RbCsHgTe in F-43m, No. 216 was studied in r²SCAN+D3(BJ), where its mean atomic volume equals 41.6 Å3/atom.